According to r2SCAN+rVV10 with HSE06 band edges, Fm-3m Pt(111) on F-43m ZnTe(111)A, fit 4 (remark: this method failed a lab check: a barrier's change between two metals on one substrate) has a barrier height Φ_Bn of 1.61 eV and a barrier height Φ_Bp of 0.420 eV.
According to r2SCAN+rVV10 with HSE06 band edges, C2/m NbAs2(20-1) on P4/nmm LiOH(001) (remark: this method failed a lab check: a barrier's change between two metals on one substrate) has a barrier height Φ_Bn of 3.03 eV and a barrier height Φ_Bp of 3.16 eV.
At the r2SCAN meta-GGA level, Li1 N3 Si2 in P61 shows an average volume per atom of 9.5 Å³ per atom.
According to r2SCAN+rVV10, P63/mmc Ti3Al(10-10) on F-43m AlSb(110) (remark: this method failed a lab check: work of separation) has an interface separation energy of 2.14 J/m².
At the r2SCAN+rVV10 level, Cr2O3(0001)/rhombohedral Ga2O3(0001) shows an interface separation energy of 3.44 J/m², a smallest cross-interface atomic separation of 2.03 Å and a dipole-induced potential shift at the interface of -0.200 eV.
According to r2SCAN+rVV10, P-3m1 Mg3Sb2(10-11) on P-3m1 La2O3(0001), fit 2 has an interface separation energy of 0.878 J/m², a smallest cross-interface atomic separation of 1.96 Å and a dipole-induced potential shift at the interface of 0.597 eV.
At the HSE06 + spin-orbit coupling level, an In0.25Ga0.75As0.1875Sb0.8125/In0.1875Al0.8125As0.125Sb0.875 heterostructure (substrate: GaSb(001)) shows a conduction-band offset (second layer minus the first layer) of 0.758 eV, a valence-band offset (first layer minus the second layer) of 0.316 eV, a theoretical energy gap of the first layer of 0.335 eV and a theoretical energy gap of the second layer of 1.41 eV.
According to a learned potential, on a structure that it relaxed and DFT didn't, Mg1 O2 V1 in I41/amd (partner: Au(111)) has an adhesion work with the gold (111) surface predicted by a machine-learned interatomic potential on its own optimized geometry, without DFT optimization of 1.51 J/m².